DFT results

crystal, symmetry, system, functional, remark, result
"wz-GaN:Sr,Si with 25% Sr and 25% Si as percentages of all cation sites", -, "unstressed, one Ga24Sr12Si12N48 SQS, uniform polarity inversion across the flat-layer hexagonal state", r2SCAN+rVV10, not checked against measurements, "ferroelectric switching barrier 362.6 meV per formula unit; energy of the switched state referenced to the as-built state, dopants staying on the same sites 20.7 meV per formula unit; c-axis spontaneous polarization, half the polarization change on switching 120.0 μC cm⁻²"
IrAl, Pm-3m, "scandium diffusion by exchange with a vacancy, on the Ir sublattice, in a pair with one Ir vacancy", r2SCAN, this method missed its lab check; the ideal crystal is unstable in this method; may not be converged with the cell's size; an upper bound, extrinsic diffusion activation energy (fixed vacancy concentration) 4.75 eV
interstitial O atom in the subsurface layers of the Al/Rh-terminated RhAl(110) slab, -, "O: 1.3 at./nm², strongest-binding site 2.15–4.3 Å deep", rev-vdW-DF2, this method missed its lab check on pure metals, "absorption energy (O referenced to gas-phase H2O − H2, negative = exothermic) 2.74 eV; E − E(O on surface) 3.37 eV"
elementary step H2O* + O* → 2OH* on HfN(100) with mixed Hf/N termination, -, -, r2SCAN+rVV10//rev-vdW-DF2, not checked against measurements, "energy change of the surface reaction, each species adsorbed on its own -1.63 eV"
zinc-blende SiGe, F-43m, "Sn on Ge's site next to interstitial H, an ordered alloy, charge 0, spin 1/2, about C3v symmetry, nucleus: Ge with 4 Si at 2.40 Å, 4.04 Å from the atom with the most spin, mean of 3 alike", HSE06, "this charge is never the stable one; sensitive to the k-mesh; rough, as it's sensitive to the k-mesh; the isotropic part lacks core polarization", isotropic ⁷³Ge hyperfine constant -4.15 MHz; uniaxial part (A∥ − A_iso)/2 of the Ge-73 hyperfine tensor -1.57 MHz
wurtzite GaN, P63mc, "B on Ga's site next to Li on Ga's site, net spin 1 μB at charge +1 and 0 μB at charge 0, in a metastable form at charge 0", r2SCAN + one-dimensional multiphonon theory with HSE06 coupling, "the same atoms are lower as another defect; the spin is unsure; the carrier changes its orbital on the way; from an extrapolated curve; such values missed their lab check badly, and real capture can be far faster", "direct NMP hole capture cross section, 300 K, charge state 0 2.8e-15 cm²"
wurtzite AlN, -, "Si_Al-Ti_Al associate, charge +1, spin 1/2, about C1 symmetry, nucleus: Al with 4 N at 1.87 to 1.95 Å, 3.17 Å from the atom with the most spin", DD-PBE0 on HSE06 geometries, "the sign means little, as η is near 1", ²⁷Al CQ 4.20 MHz
gas-phase reaction Si(CH3)2(N(CH3)2)2 + Si(NH2)(OSiH3)3 → Si(CH3)2(NH2)(N(CH3)2) + Si(OSiH3)3(N(CH3)2), -, second reactant: a molecular model of an amino group on oxide; surface modeled: silicon oxynitride, ωB97X-D3(BJ), -, reacting Si-N bond length in reactant 1 1.73 Å; Mayer bond order of the first reactant's reacting silicon–nitrogen bond 1.09; Hirshfeld charge of Si in the first reactant 0.43 e; r(Si-N) for the reacting bond of reactant 2 1.70 Å; Mayer's bond order for the reacting silicon-nitrogen bond in the second-listed reactant 1.31; net atomic charge of the reacting Si in reactant 2 by Hirshfeld partitioning 0.58 e
bare W(110), -, "ordered monolayer of C6H6O (R-OH → RO* + ½ H2, R = phenyl), 4.04 molecules per nm², 2 per cell", optB88-vdW on rev-vdW-DF2 geometries, "not checked against measurements; a ring has leant over, and binds through its carbons", reaction energy per molecule relative to the uncoated surface and gas-phase molecules (negative = favorable) -2.21 eV
"gas-phase reaction of the precursor Ir(hfac)(CO)2 with the co-reactant SiH2Cl2, giving IrH(SiHCl2)(hfac)(CO)2 by oxidative addition", -, hfac: hexafluoroacetylacetonate, transition-state theory with Eckart tunneling on r2SCAN-D4//ωB97X-D3(BJ), the same calculation in ωB97M-V missed its lab check on rates; may be far slower at low pressure, log₁₀ of the second-order rate constant (cm³ molecule⁻¹ s⁻¹) in the infinite-pressure limit at 100 °C -21.8; log₁₀ of the second-order rate constant (cm³ molecule⁻¹ s⁻¹) in the infinite-pressure limit at 200 °C -20.4; log₁₀ of the second-order rate constant (cm³ molecule⁻¹ s⁻¹) in the infinite-pressure limit at 300 °C -19.5; log₁₀ of the second-order rate constant (cm³ molecule⁻¹ s⁻¹) in the infinite-pressure limit at 400 °C -18.9
amorphous In-Ga-Zn oxide (In:Ga:Zn = 4:1:1), -, "O atom (bonded to 4 In; 2.77 Å from the defect) at an O vacancy holding one H (charge +1; as H on metal; the missing O was bonded to 3 In and 1 Zn; nearest metals In at 2.2 Å, In at 2.3 Å, Zn at 2.5 Å, In at 2.6 Å and Ga at 3.3 Å)", r2SCAN, such values missed their lab check; a learned potential made the glass, nuclear quadrupole coupling constant C_Q of ¹⁷O 2.69 MHz; asymmetry ηQ of the quadrupole coupling tensor 0.72
"aqueous conversion of [Cd(C3H3O4)(H2O)5]⁺ (octahedral, singlet, ligand bound by 1 carboxyl O, protonated at carboxyl O) to [Cd(C3H3O4)(H2O)4]⁺ (octahedral, singlet, ligand bound by 2 carboxyl O, protonated at carboxyl O)", -, "balanced by liquid water; ligand, in any protonation state: malonate", PBE0-D3(BJ)/SMD//B3LYP-D4 with no outer waters, not checked against measurements, ΔG°(25 °C) 14.7 kJ/mol
reaction Ru(cymene)(chd)* → Ru(chd)* + cymene* on Ru(10-15) precovered with 5.9 NH per nm², -, "1.69 nm² cell, chd: 1,3-cyclohexadiene, cymene: p-cymene", r2SCAN+rVV10//rev-vdW-DF2, "the same calculation in rev-vdW-DF2 missed its lab check on clean surfaces' barriers; the barrier may be far too high, as the path may not begin at the reactant's lowest pose; the layer rearranges into a higher form than its reference, and a lower one may exist; the search may have missed a lower arrangement of the layer; the clean surface was searched harder than the layer", "ΔEa,app (covered − clean), with gas-phase reference states 4.05 eV"
a-In2O3, -, "reaction In-O + HCl → In-Cl + H-O of one molecule with one In-O bond, one representative bond of length 2.24 Å between the attacked In (bound to 6 O) and the departing O (bound to 4 In, at 90°, 110° and 167° to the bond)", PBE0-D3(BJ) on r2SCAN+rVV10 geometries, a learned potential made the glass, calculated gamma-point energy gap of the simulation cell before exposure to the molecule 2.84 eV
"In-Ga-Zn oxide (amorphous, 2:1:1 metal atomic ratio)", -, "O atom (neighbours Ga at 1.83 Å (which has 4 O), Zn at 2.00 Å (4 O), Zn at 2.04 Å (4 O), In at 2.22 Å (5 O)), defect-free quenched configuration #7, spectral broadening 1 eV, measured ZnO peak used as the energy calibration standard", LAK with a full core hole on r2SCAN geometries, such values missed their lab check; a learned potential made the glass, "E_onset (O K-edge, σ = 0.25 Mb) 532.45 eV; absorption-weighted mean photon energy ⟨E⟩ at the O K edge from 528 to 548 eV 538.74 eV; O K-edge XAS peak position (1st of 3 peaks) 534.0 eV; photon energy of O K-edge absorption peak 2 of 3 537.3 eV; energy of the 3rd of 3 absorption maxima at the oxygen K edge 541.4 eV"
IrSi, Pnma, interstitial V, optB86b-vdW on r2SCAN geometries, not checked against measurements, "dissolution energy of V, referenced to bulk V 1.44 eV"